Calculated properties

At the HSE06 level, Sr3HfTiMnO9 (space group P3m1) (on the lattice of Ba3HfTiMnO9) shows a calculated band gap of 3.0 eV.